DFT results

According to PET-OMat-S+D3(BJ) (machine-learned potential), anhydrous magnesium chloride (MgCl2) (space group P-4m2, No. 115) has a modulus of rigidity (Hill average) of 8.56 GPa, an E_VRH of 22.07 GPa, a relative total energy (R-3m phase taken as zero) of 123.3 meV atom⁻¹ and a ν_H of 0.288.
At the r2SCAN meta-GGA level, BaSrNb2O6 (space group P4/mmm) shows a mean atomic volume of 13.5 A^3/atom.